First-principles data

Q: What does r²SCAN+rVV10 give for the reaction [C2H3O2]* + HfCl4 → Cl* + [C2H3O2]HfCl3* at a full inhibitor layer of acetic acid (bound by AcOH → C2H3O2* + ½ H2; 7.4 per nm²) on bare W(110) (1.48 nm² cell) (remark: an unconfirmed saddle)?
A: The q_B(reacting W, TS) from Bader charge analysis is 0.36 e, the q_B(reacting O, TS) from Bader charge analysis is -1.25 e, the q_B(reacting Hf, TS) from Bader charge analysis is 2.49 e and the q_B(reacting Cl, TS) from Bader charge analysis is -0.66 e.